Calculated properties

Formula	Case	Method	Remark	Zn 2p3/2 core ionization energy (relative to the vacuum level of the surface with no adsorbate, calibrated using one experimental peak) [eV]
bare wurtzite ZnO(10-10)	surface Zn atom (bonded to 2 O, and to 2 Cl of the adsorbate; 1.3 Å above the adsorbate-free surface's top heavy atom) beside the adsorbed product of the step TiCl3* → TiCl2* + Cl* (earlier: TiCl4 dissociates at its bond to Cl), coverage 0.75 per nm²	PBEsol ΔSCF on r2SCAN+rVV10 geometries	its lab check passed, but had no case like this; its calibration, in a metal, may not carry over; the product may have lower forms	1027.63